First-principles data

vanadium diselenide [C2/m] / r²SCAN+rVV10 / cell volume per atom: 21.0 A^3/atom
SrMgAu₅ [I4̄m2] / r2SCAN meta-GGA / average Bader charge of Sr: 1.46 e / average Bader charge of Mg: 1.62 e / average Bader charge of Au: -0.62 e
Ca₄AsP₂ [I4̄2d] / r2SCAN meta-GGA / R at λ = 450 nm: 32 % / R at λ = 550 nm: 20 % / R at λ = 633 nm: 14 % / R at λ = 650 nm: 13 %
NbNi₂TeSe [Pnma] / r²SCAN+rVV10 / ωp: 2.64 eV / RMS Fermi velocity: 2.90 ×10⁵ m/s / ρ·λ: 21.9 ×10⁻¹⁶ Ω m² / plasma frequency along the direction where it is lowest: 0.62 eV / largest principal plasma frequency: 3.29 eV / ρλ product along the best axis: 14.7 ×10⁻¹⁶ Ω m²